Simulation summary

Compound & System & Method & Remark & ⁹¹Zr quadrupole coupling constant C$_{Q}$ [MHz] \\
\hline
monoclinic ZrO$_{2}$ & Cl dopant on an O site complexed with a native O interstitial, charge -2, spin 1/2, on the O site with 3 Zr at a mean 2.09 Å, about C1 symmetry, nucleus: Zr with 7 O at 2.05 to 2.28 Å, 5.63 Å from the atom with the most spin & PBEsol on HSE06 geometries & not checked against measurements & -23.9 \\